DFT results

At the GGA-PBEsol level, Li3Bi3Te2O12 [Ia-3d, #230] shows a theoretical E_g^dir of 2.94 eV.